First-principles data

| formula | symmetry | system | theory | remark | result | expt. |
|---|---|---|---|---|---|---|
| Sn5Ge6C | Pm | - | HSE12 | - | theoretical band gap 0.00 eV | - |
| InGa3N3Sb | Cm | -1.2% (001) biaxial strain | r2SCAN meta-GGA | - | density of states within about 0.2 eV of the Fermi level 0.172 states/eV per atom; mean in-plane stress, positive in tension -1.042 GPa | - |
| CoIrAgAl3 | I4/mmm | - | HSE06 hybrid DFT | - | density of states within about 0.4 eV of the Fermi level 0.205 states/eV per atom | - |
| Li2MgF4 | Cmmm | - | ωB97X | - | theoretical smallest direct gap 15.27 eV | - |
| V3Cr5 | Cmmm | - | DFT (PBEsol) | - | density of states within about 0.2 eV of the Fermi level 0.585 states/eV per atom | - |
| C14H10Ga2Cl4O4 | P-1 | - | r2SCAN+D3(BJ) | doubtful | mean electron mass 5.97 electron masses | - |
| VTa2TiN4 | P3m1 | - | TM | doubtful: it includes the strain energy of another functional's geometry | energy of formation -1.23 eV per atom | - |
| C6H3F5O3Se | P-1 | - | r2SCAN+D3(BJ) | - | lowest optical phonon at the zone centre (negative if imaginary) 17.62 cm⁻¹ | - |
| Kr | Fm-3m | - | HSE06+D3 | - | density 2.537 g/cm³; mean distance to the nearest neighbour 4.265 Å; lattice constant a 6.031 Å; shortest distance from Kr to another atom 4.265 Å | a = 5.81 Å (fcc, solidified gas); Kr (solid, Fm-3m): density = 3.13 g/cm³ (solid) |
| S | P2_1/c | uniaxial strain ∥ [001]: -3.6% | HSE06+D3 | - | longest distance from S to its first shell of neighbours 2.053 Å; mean transverse strain 0.704 % | - |
| YbNi2As2 | I4/mmm | +1% (100) biaxial strain | MS-B86bl | - | volume 16.1 Å³ per atom | - |
| Ta4OsFe3 | P4/mmm | - | PET-OMat-S (machine-learned potential) | - | volume 15.0 Å³ per atom | - |
| La2MnCuSi4 | Amm2 | - | DFT (PBEsol) | - | lattice constant a 4.088 Å; lattice constant b 4.270 Å; lattice constant c 16.79 Å; density 5.764 g/cm³; mean distance to the nearest neighbour 2.549 Å | - |
| Ti2NbAl5 | I4/mmm | - | BEEF-vdW | - | density of states within about 0.2 eV of the Fermi level 0.631 states/eV per atom | - |
| beta-Nb2C | - | +1.12% [11-20]/[1-100] shear strain | DFT-LDA | - | density of states within about 0.2 eV of the Fermi level 0.453 states/eV per atom | - |
| Ce4Pt3GeIn2 | Amm2 | - | DFT (PBEsol) | doubtful: the average over energy may be far from the value at the Fermi level itself, and can even change the other way | density of states within about 0.2 eV of the Fermi level 1.902 states/eV per atom | - |
| Mg2CuGaSe4 | Aem2 | - | DFT-LDA | doubtful: it includes the strain energy of another functional's geometry | energy of formation -0.80 eV per atom | - |
| Ba2ZnMg | Imm2 | lattice parameters set to Ba2ZnAl values | DFT (PBEsol) | - | mean Fermi velocity 3.238 10⁵ m/s | - |
| Mn5Ge | R32 | - | r2SCAN meta-GGA | not the ground state; doubtful | volume 14.6 Å³ per atom | - |
| MgRuAl | Amm2 | - | r2SCAN meta-GGA | - | density of states within about 0.2 eV of the Fermi level 0.352 states/eV per atom | - |
| V2RhPt | P4/mmm | - | HISS | - | lowest optical phonon at the zone centre (negative if imaginary) 85.19 cm⁻¹ | - |
| TeAsI | P2_1/m | -1.2% (100) biaxial strain | CAM-B3LYP | - | theoretical smallest direct gap 3.466 eV | - |
| alpha-Ta5Si3 | I4/mcm | - | BLYP+SOC | - | density of states within about 0.4 eV of the Fermi level 0.479 states/eV per atom | - |
| La6In2C | Fm-3m | P = 6 GPa | r2SCAN meta-GGA | - | theoretical band gap 0.00 eV | - |